amorphous SiO2 with 4.1 Si-CH3 per nm², reaction RuO4 → RuO4* (with its Ru=O added across a bond of the surface's Si, which opens), 1.45 nm² cell, gas at 10 Pa
functional: transition-state theory on r2SCAN+rVV10
remark: this method missed its lab check on sticking probabilities; a lower, reacted state exists; may include the release of crowding strain; one patch of a glass that a learned potential made; the product can fall back, so it assumes a further step that takes 1 s; the slab may have a lower form; with estimated vibrations
log10 of the net rate per site in s⁻¹, ignoring competing reactions (150 °C): -18.7
log10 of the net rate per site in s⁻¹, ignoring competing reactions (250 °C): -17.5
log10 of the net rate per site in s⁻¹, ignoring competing reactions (350 °C): -16.7
log10 of the net rate per site in s⁻¹, ignoring competing reactions (450 °C): -16.1

amorphous ZrO2 with one added La atom, charge +3, mean over cells
functional: r2SCAN meta-GGA
remark: a learned potential made the glass
Bader charge of La (at the start of migration): 2.20 e
net spin moment (at the start of migration): 0 μB
distance from La to its nearest atom (at the start of migration): 2.35 Å
strain energy of the glass (at the start of migration): 4.22 eV

Ga2O3 in the amorphous state, O vacancy holding two H (charge +1; as one H on metal and a hydroxyl; the missing O was bonded to 3 Ga; nearest metals Ga at 2.0 Å, Ga at 2.2 Å, Ga at 2.6 Å, Ga at 2.7 Å and Ga at 2.9 Å)
functional: HSE06 hybrid DFT
remark: not checked against measurements; a learned potential made the glass
energy relative to the mean of the two neighbouring charge states (positive if this form is never stable): 0.81 eV

gas-phase reaction MoCl3 → MoCl2 + Cl
functional: a collision-limit estimate on ωB97M(2)//PBE0-D3(BJ)
remark: not checked against measurements
log10 of an upper bound on the high-pressure rate constant in s⁻¹ (200 °C): -25.7
log10 of an upper bound on the high-pressure rate constant in s⁻¹ (300 °C): -18.3
log10 of an upper bound on the high-pressure rate constant in s⁻¹ (400 °C): -13.0

monoclinic HfO2 in P21/c, interstitial Hf, charge +3, spin 1/2, about C1 symmetry, nucleus: Hf with 7 O at 2.06 to 2.19 Å, 3.28 Å from the atom with the most spin
functional: DD-PBE0 on HSE06 geometries
net spin on the atom (in its Voronoi cell): 0.005 electrons

slab model of the antipolar orthorhombic Pbca Hf0.5Zr0.5O2 (100) surface (free-standing, 6 cation layers), indexed on a 10.0 × 5.2 × 5.1 Å cell, Hf and Zr in alternate planes, with 1 × (O replaced by NH) on each face per 27 Å² cell
functional: r2SCAN+rVV10
remark: not checked against measurements
surface stress along the cell's 5.06 Å edge (positive if tensile): 2.83 N/m
surface stress perpendicular to the cell's 5.06 Å edge (positive if tensile): 3.75 N/m
magnitude of the shear surface stress along the cell's 5.06 Å edge: 0.01 N/m

clean Rh(111), Mo atom (in ClMoO2; bonded to 2 O and Cl, and to Rh of the surface) of the adsorbed product of the step MoO2Cl2 → MoO2Cl* + Cl*, coverage 1.01 per nm²
functional: RPBE ΔSCF on r2SCAN+rVV10 geometries
remark: its lab check passed, but had no case like this; its calibration, in a metal, may not carry over; the product may have lower forms; less sure for a transition metal in a compound
core-level Mo 3d5/2 binding energy (from the Fermi level, calibrated to one measured line): 229.42 eV

isolated Ne atom on free-standing pristine single-layer 1H-TaS2
functional: transition-state theory on optB86b-vdW on rev-vdW-DF2 geometries
remark: not checked against measurements; rough, by a factor of ten or more; no tunnelling
log10 of the rate of crossing the barrier through the sheet in s⁻¹ (per opening, from the gas at 1 bar, 25 °C): -85.9
log10 of the rate of crossing the barrier through the sheet in s⁻¹ (per opening, from the gas at 1 bar, 400 °C): -34.7

amorphous phase of In-Ga-Zn-O with 3:1:1 cation stoichiometry, O atom (neighbours In at 2.13 Å (which has 5 O), Ga at 2.16 Å (5 O), In at 2.22 Å (5 O), In at 2.27 Å (5 O)), defect-free, quenched sample 2, 1 eV broadening, energy scale calibrated to ZnO's measured peak
functional: r2SCAN with half a core hole
remark: not checked against measurements; a learned potential made the glass
peak cross-section of the O K-edge absorption (1st of 3 peaks): 1.36 Mb
peak cross-section of the O K-edge absorption (2nd of 3 peaks): 0.68 Mb
peak cross-section of the O K-edge absorption (3rd of 3 peaks): 0.96 Mb

antipolar o-ZrO2 (Pbca) with Ge substituted at 6.25% of the cation sites, clamped to the polar phase's (001) plane at 0% biaxial strain, in its own lowest orientation, one quasi-random Zr30Ge2O64 cell
functional: DFT-LDA
remark: not checked against measurements
shortest edge of the pseudocubic cell: 4.965 Å
middle edge of the pseudocubic cell: 4.998 Å
longest edge of the pseudocubic cell: 5.228 Å

Si(100)-(2×1) surface with every surface dimer terminated by one H per atom, etch step (*Ge)2(*SiH)SiH + H2O2(g) → (*Ge)2SiH(OH) + *SiH(OH) (H2O2 breaking the Si-Si dimer bond; Ge in place of two of the site's Si neighbours), 1.18 nm² cell
functional: RPBE//r2SCAN+rVV10
remark: not checked against measurements; other bonds change too
reaction energy (from the separated reactants to the product): -4.06 eV

a bilayer of α-In2Se3-type Ga2S3 (fourfold side down) in AbBcA CaAbC stacking, sites lettered from the bottom, anions in capitals
functional: DFT-LDA
remark: not checked against measurements
energy relative to AbBcA BcCaB stacking: 3.9 meV per unit cell
interlayer spacing between the facing atomic planes: 3.028 Å
electrostatic potential step (vacuum above minus below): -2960.8 mV
interlayer shear mode of rigid layers: 15.5 cm-1
interlayer breathing mode of rigid layers: 29.1 cm-1

SiHI3* → SiI3* + H* on the Si-terminated CoSi2(111) surface
functional: optB88-vdW//rev-vdW-DF2
remark: the same calculation in rev-vdW-DF2 missed its lab check; the saddle is mainly another motion than the bond's breaking
activation barrier from the adsorbed reactant: 0.39 eV
energy of the transition state relative to the gas-phase reactant: -0.41 eV

amorphous In-Ga-Zn oxide (In:Ga:Zn = 2:1:1), In atom (with a share of the trapped electrons; neighbours O at 2.13, 2.22, 2.26 and 2.29 Å; nearest metal In at 2.87 Å; 1.71 Å from the defect) at an O vacancy (charge 0; the missing O was bonded to 3 In; nearest metals In at 1.7 Å, In at 1.9 Å, In at 2.3 Å, In at 3.1 Å and Ga at 3.3 Å)
functional: LAK ΔSCF on r2SCAN geometries
remark: not checked against measurements; a learned potential made the glass
core-level In 3d binding-energy shift (relative to its element's mean in the defect-free film): -0.39 eV

product-complex minimum on the gas-phase potential energy surface for SiCl3(CH2CH2CH3) + Si(NH2)(OSiH3)3 → SiCl2(NH2)(CH2CH2CH3) + SiCl(OSiH3)3, singlet; second reactant: a molecular model of an amino group on oxide; surface modeled: silicon oxynitride
functional: ωB97X-D3(BJ)
Si-Cl distance (bond that the reaction breaks): 5.14 Å
Si-Cl Mayer bond order (bond that the reaction breaks): 0.00
Si-N distance (bond that the reaction breaks): 3.86 Å
Si-N Mayer bond order (bond that the reaction breaks): 0.00
Si-N distance (bond that the reaction forms): 1.70 Å
Si-N Mayer bond order (bond that the reaction forms): 1.27

the reactant complex of the gas-phase ligand exchange Ru(C2H5)Cp(CO)2 + AlCl3 → RuCpCl(CO)2 + Al(C2H5)Cl2, singlet
functional: PBE0-D3(BJ)//ωB97X-D3(BJ)
remark: not checked against measurements
enthalpy at 298 K relative to the separated reactants: -63.1 kJ/mol